When a Ga atom (bonded to 5 O; 3.71 Å from the defect) at interstitial H (charge -1; as H on metal; nearest metals Ga at 1.5 Å, Ga at 3.0 Å, Ga at 3.1 Å, Ga at 3.1 Å and Ga at 3.2 Å) in am-Ga2O3 is calculated with LAK on r2SCAN geometries (remark: such values missed their lab check; a learned potential made the glass; usually not the lowest form at this charge), the ⁷¹Ga C_Q is 13.9 MHz.
We ran optB88-vdW//rev-vdW-DF2 on the dissociation of adsorbed cyclo[CH(O)CHCHCHCH] into adsorbed Cp and O on Ru(10-11) (remark: the same calculation in rev-vdW-DF2 missed its lab check) and found that its transition-state energy relative to the adsorbed reactant is 0.57 eV.